Simulation summary

At the r2SCAN meta-GGA level, Rh2As (space group Fm-3m) shows a ρph(300 K) along the best-conducting direction (r2SCAN, SOC-corrected where applicable) of 4.53 uOhm cm.